First-principles data

Ge4TeSSe6 (P3m1) / r²SCAN+rVV10 / E_form: -0.14 eV/atom